Calculated properties

Formula & Space group & Case & Theory & Remark & Result \\
\hline
V$_6$MoFe & Pm$\bar{3}$, No. 200 & - & r²SCAN & - & V/N 13.2 Å³/atom \\
CsRb$_2$Au$_3$As$_2$ & R$\bar{3}$m, No. 166 & - & r²SCAN & - & V/N 31.2 Å³/atom \\
HfTiPd$_2$Ni$_2$Al$_2$ & Pmn2$_1$, No. 31 & superlattice, 2/2 stacking & MACE-MPA-0 (machine-learned potential) & doubtful: it relaxed to a cell whose proportions differ from the given one's by over 8% & incompressibility 147 GPa \\
Co$_2$Al$_2$SiGe & P4mm, No. 99 & superlattice, 1/1 stacking & PET-OMat-S (machine-learned potential) & - & V/N 13.8 Å³/atom \\